Simulation summary

According to r2SCAN, NaCl-type gallium monoarsenide has a calculated bandgap energy of 0.0 eV. Experiment gives GaAs (phase not stated) a band gap of 1.42 eV (crystalline material).
According to r2SCAN, ThOsH$_6$ [R$\bar{3}$m, No. 166] (at p = 4 GPa) has a calculated bandgap energy of 2.4 eV.
At the HSE06 level, BeZn$_3$SSe$_3$ [P3m1, No. 156] shows a calculated bandgap energy of 3.0 eV.
According to HSE06, Mg$_2$Y$_3$Sc [P4/mmm, No. 123] has a calculated bandgap energy of 0.0 eV.
According to HISS, Ca$_2$RhNiZn [Imm2, No. 44] has a calculated bandgap energy of 0.0 eV.
According to LDA (VWN), MgO [P42/mnm] (-1.5% uniaxial strain along [110], other dimensions held) has a calculated bandgap energy of 3.5 eV. Experiment gives unstrained MgO (Fm-3m) a band gap of 7.8 eV (direct).
At the WC level, In$_2$BiSbS$_4$ [P2/m, No. 10] shows a calculated bandgap energy of 0.0 eV.
According to HSE06, Ga5PAs3Sb [Imm2] has a calculated bandgap energy of 1.1 eV.
At the vdW-DF2 level, Mo$_5$RhAl$_2$ [P$\bar{4}$m2, No. 115] shows a calculated bandgap energy of 0.0 eV.
At the CAM-B3LYP+SOC level, coesite (silicon(IV) oxide) shows a calculated bandgap energy of 11.0 eV. In the lab, SiO2 (amorphous, fused silica) shows a band gap of 8.9 eV.
According to HSE06, chalcopyrite copper aluminium ditelluride ((001) in-plane biaxial strain of -2.4%) has a calculated bandgap energy of 2.3 eV. In experiments on unstrained CuAlTe2 (chalcopyrite, I-42d), the band gap is 2.06 eV (300 K).
According to PBEsol, AuIrO2 [P63/mmc] has a calculated bandgap energy of 0.6 eV.